DFT results

Rb2ZrO3 in Cmc21 by r2SCAN meta-GGA → energy of formation -2.67 eV per atom
MgSn₂Cl₆ in R3̄, no. 148 by r2SCAN+rVV10 → energy of formation -1.52 eV per atom
Cs2TlBiBr6 in P-3m1 by r2SCAN+rVV10 → energy of formation -1.36 eV per atom
Ag₃NiSbO₅ in C2/m, no. 12 by r2SCAN meta-GGA → energy of formation -0.87 eV per atom
Tl₃CaBr₅ in Pnma, no. 62, NSP calculation by r2SCAN+rVV10 → energy of formation -1.32 eV per atom
GdO(OH) in P4/nmm, no. 129 by r2SCAN meta-GGA → energy of formation -2.65 eV per atom
Na₃Sc₄Ti₂O₈ in R3̄m, no. 166 by r2SCAN meta-GGA → energy of formation -2.90 eV per atom
CaMnO₂(OH)₂ in C2/c, no. 15 by DFT (PBE) → energy of formation -1.79 eV per atom